Simulation summary

Ag2SiTe3 [Cmc21, #36] by MGGAC -> average electron effective mass 0.59 m_e
Sn3GeS4Se4 [P222, #16] by rVV10 -> average electron effective mass 0.45 m_e